At the r2SCAN level, Sc2Rh4CdAl (P4/mmm) shows an electronic density of states near the Fermi level (within about 0.2 eV) of 0.309 states/eV per atom, a Voigt–Reuss–Hill shear modulus of 76.34 GPa, a VRH Young's modulus of 198.6 GPa, an elastic constant C$_{11}$ of 268.1 GPa, an elastic constant C$_{12}$ of 107.7 GPa and an elastic constant C$_{13}$ of 121.9 GPa.
According to HSE06+D3(BJ), Zr$_3$S$_2$Se$_2$Te$_2$ (P-3m1, No. 164) (biaxially strained by -2% in the (0001) plane) has an electronic density of states near the Fermi level (within about 0.2 eV) of 0.125 states/eV per atom.
According to r2SCAN, Mg$_7$Sn (Fm-3m, No. 225) (biaxially strained by +2% in the (001) plane) has an electronic density of states near the Fermi level (within about 0.2 eV) of 0.369 states/eV per atom, a strain energy of 3.773 meV/atom and a mean in-plane normal stress in the tension-positive convention of 1.071 GPa.
At the HSE06 level, Cd4Zn4Se7Te (P3m1) (+2.25% shear strain between [11-20] and [0001]) shows a computed electronic band gap of 0.74 eV.